Calculated properties

According to HSE06 on r2SCAN geometries, an H that isn't a hydroxyl's at an O vacancy holding one H (charge 0; with one electron trapped on metals) in non-crystalline In-Zn oxide of metal composition In:Zn = 2:1 (remark: not checked against measurements; a learned potential made the glass; such forms are almost never the stable ones; most sites may ionize in a larger cell; some sites aren't minima in HSE06) has a mean ¹H A_iso over 4 sites of 71 MHz, a lowest ¹H Fermi contact hyperfine coupling among 4 sites of 25 MHz, a maximum ¹H Fermi contact term among 4 sites of 178 MHz and a SD (1σ) of ¹H a_iso over 4 sites of 72 MHz.
According to PBEsol (partly with r2SCAN force constants) + T-matrix and Boltzmann transport, an In dopant on a C site in 4H-SiC (polytype 4H, C h-site, defect charge +1, spin 2S = 2, no carrier-phonon scattering, N_def = 1×10²⁰ cm⁻³, orientational average) (remark: the same calculation in r2SCAN missed its lab check on dopants that give free carriers; the defect's scattering is probably a little low; leaves out scattering by the defect's spin or reorientation; from a small supercell, whose images affect the defect strongly; sensitive to a small gap between the defect's levels) has a lattice contribution to thermal conductivity at 300 K including boundary scattering with Lb = 20 nm of 21.8 W/mK, a lattice contribution to thermal conductivity at 300 K including boundary scattering with Lb = 100 nm of 41.7 W/mK and a lattice contribution to thermal conductivity at 300 K including boundary scattering with Lb = 1000 nm of 62.8 W/mK.
At the TASK level, a Ga vacancy near the interface of Al2O3 on GaN(0001) (0.8 Å into GaN from interface 1, Ga-polarity (0001) face of GaN touching Al₂O₃, 3 bonds to N and 1 to O) (remark: one site in one model; one charge is only metastable; the defect moves or rebonds away from this site; includes a wider rearrangement of the stack; not converged with the cell's size; the same calculation in HSE06 missed its lab check) shows a trap energy ET − EV for the +4/+3 transition, with respect to the GaN valence band of -0.43 eV.
According to r2SCAN+rVV10, the reaction [C2H3O2]* + Mo(MeCp)(CO)2(NO) → [C2H3O2]Mo(MeCp)(CO)(NO)* + CO (Mo(MeCp)(CO)2(NO) = dicarbonyl(methylcyclopentadienyl)(nitrosyl)molybdenum) at a full inhibitor layer of acetic acid (bound by AcOH → C2H3O2* + ½ H2; 7.4 per nm²) on clean (110) facet of W (1.48 nm² supercell) (remark: not checked against measurements; an unconfirmed saddle) has a transition-state energy relative to the separated reactants of 1.23 eV and an Ea from the adsorbed state of 1.76 eV.
At the PBEsol + Landauer transport level, the Σ41 (540)[001] symmetric tilt grain boundary in rock-salt TiN (remark: the same calculation in r2SCAN missed its lab check on pure metals' clean boundaries; a lower structure may exist) shows a RA of 0.625 fΩ m², a mean reflection coefficient for electrons of 43.9 % and a Landauer conductance per unit cross-sectional area of 0.7028 ×10¹⁵ S/m².
According to PBE0-D3(BJ) on r2SCAN+rVV10 geometries, the reaction Si-O + HBr → Si-Br + H-O of one molecule with one Si-O bond in porous low-k organosilicate glass (SiCOH) with two methyl groups per three Si atoms (simulated as Si₂₇C₁₈O₄₅H₅₄) (one bond chosen for a low TS, 1.64 Å long, coordination 3 O + 1 C at the attacked Si and 2 Si at the leaving O, angle at that O 133°) (remark: not checked against measurements; the glass is a bond-switching model) has an energy of the unreacted molecule adjacent to the bond vs. the isolated molecule and guest-free glass of -0.43 eV.
At the r²SCAN level, an In atom (neighbours O at 2.12, 2.12, 2.13, 2.19 and 2.27 Å; nearest metal In at 3.10 Å; 4.94 Å from the defect) at an O vacancy (charge +1; the missing O was bonded to 2 In, 1 Ga and 1 Zn; nearest metals Ga at 1.9 Å, In at 2.4 Å, In at 2.5 Å, Zn at 2.5 Å and In at 3.6 Å) in amorphous In-Ga-Zn oxide (In:Ga:Zn = 3:1:1) (remark: a learned potential made the glass; it may ionize in a larger cell; this form is never the stable one in HSE06) shows a Ns↑ − Ns↓ in the atom's PAW sphere of 0.009 electrons, an on-site p spin magnetisation within the PAW radius of 0.002 electrons and a d contribution to the atomic spin moment inside the PAW sphere of 0.000 electrons.
At the rev-vdW-DF2//r2SCAN+rVV10 level, the reaction N-AlMeCl* + H → N-AlCl(CH2)* + H2 (hydrogen abstraction by a radical; following N-H* + AlMe2Cl → N-AlMeCl* + CH4; the grafted Al is bonded to one N and one NH2 of the surface) on AlN (10-10) facet with one Al–NH₂ bond per top Al and one N–H bond per top N (0.93 nm² supercell) (remark: not checked against measurements) shows a net energy change from isolated reactants to isolated products of -0.30 eV, a reaction energy ΔEr before product desorption, referenced to the separated reactants of -0.35 eV and an energy cost of releasing the product molecule from the surface into the gas phase of 0.05 eV.
According to PBE0-D3(BJ)//ωB97X-D3(BJ), the gas-phase dissociative ionization e⁻ + BH2(NHtBu) → BH2⁺ + NHtBu + 2 e⁻ (remark: not checked against measurements) has a 0 K thermochemical threshold energy of 14.15 eV.
At the RPBE//rev-vdW-DF2 level, Al(N(CH₃)₂)Cl* → AlCl* + N(CH₃)₂* on the Al-terminated γ-TiAl(110) surface (remark: this method puts whole depositions too far uphill) shows a reaction energy E_rxn, non-interacting separate adsorbates of 0.41 eV.
According to r2SCAN + a Boltzmann size-effect model, rock-salt NbC (space group Fm-3m) (averaged over orientations, single crystal with fully diffuse surfaces) (remark: not checked against measurements; its bulk resistivity comes from a calculation that missed its lab check) has a ρ_film (5 nm, 295 K) of 31.5 μΩ cm, a ρ_film (10 nm, 295 K) of 27.8 μΩ cm, a ρ_film (20 nm, 295 K) of 26.1 μΩ cm and a ρ_film (50 nm, 295 K) of 25.1 μΩ cm.
According to RPBE, a single Mg adatom on bare tetragonal W2N(001), of the β-Mo2N type (remark: the same calculation in r2SCAN+rVV10 missed its lab check on barriers; the surface is metastable, as it has a lower form) has an adatom migration barrier for hopping in the most favorable direction of 0.424 eV.
According to HSE06 at r2SCAN's lattice, Si on Hf's site next to interstitial H in HfSiO4 (space group I41/amd) (charge -1, C1 symmetry, local vibrational mode: the 2nd highest of 4, a bend or wag of H across its bond to Si, in a phonon gap) (remark: its lab check passed, but had no case like this) has a vibrational frequency in the harmonic approximation of 835 cm-1.
At the r2SCAN on r2SCAN+rVV10 geometries level, a surface Ir atom (bonded to 9 Ir, and to Al of the adsorbate; level with the adsorbate-free surface's top heavy atom) beside intact adsorbed AlEt3 on uncovered (111) face of iridium (surface coverage 0.98 nm⁻²) (remark: partly dissociated, with a bond stretched by over 18%) shows a Bader charge on Ir in the ground state of -0.50 e and a Bader charge of Ir with the core hole (hole charge included) of -0.60 e.
At the r²SCAN level, Mg-doped wurtzite ZnO with Mg on 66.7% of cation sites ((0001) epitaxial film, -1% biaxial strain, alloy modeled by one Mg₃₂Zn₁₆O₄₈ SQS) (remark: not checked against measurements) shows a basal-plane static dielectric constant at fixed strain of 6.14 and a clamped static relative permittivity along the c axis of 7.11.
At the r2SCAN with semicore states level, an O atom (bonded to 2 In and 1 Ga at 1.80 to 2.19 Å) in a-InGaZnO (In:Ga:Zn = 2:1:1) (defect-free, melt-quenched sample 1) (remark: such values missed their lab check; a learned potential made the glass) shows a C_Q(¹⁷O) of 5.46 MHz.